formula	symmetry	method	volume [Å³ per atom]
ordered Ta0.5Nb1.5BC	Cm	HSE06 hybrid DFT	10.8